Compound	System	Functional	Remark	Result
gaseous CHBrI2	name: bromodiiodomethane	CCSD(T)//ωB97X-D3(BJ)	not checked against measurements	AIE (cation rearranges) 9.17 eV; vertical electron affinity 0.70 eV; adiabatic electron affinity Eea 1.43 eV; vertical photodetachment energy of the anion 2.34 eV
gaseous Sn(NCO)3	name: tris(isocyanato)tin	ωB97M-V//ωB97X-D3(BJ)	not checked against measurements	adiabatic ionization energy (AIE) 8.55 eV
gaseous NCl2Br	name: bromodichloroamine	B2GP-PLYP-D3(BJ)//ωB97X-D3(BJ)	not checked against measurements	adiabatic ionization energy (AIE) 9.34 eV; vertical electron affinity 1.31 eV; adiabatic electron affinity (anion optimises to a greatly stretched structure) 2.50 eV; negative-ion vertical detachment energy (ion considerably stretched) 3.38 eV
gaseous PEt3	name: triethylphosphine	r2SCAN-D4//ωB97X-D3(BJ)	not checked against measurements	adiabatic ionization energy (AIE) 7.25 eV